[r²SCAN] O2Si (P3_121, No. 152), trigonal α-quartz lattice, stretched along [2-1-13], other strains unconstrained (remark: the indices depend on the axes' setting, which may be turned 180° about c from the usual one): shortest Si–O bond length at peak stress among bonds present in the unstrained crystal = 1.6 Å, longest Si-O distance at maximum stress among pairs that are neighbours in the undeformed lattice = 1.84 Å
[PBE0-D3(BJ)] gaseous Si(OH)(OMe)3: shortest Si-O distance, centre to ligand = 1.623 Å, longest Si–O coordination distance at the Si center = 1.632 Å, IAO partial charge of the central Si atom = 1.83 e, Q_Bader of the central Si = 3.27 e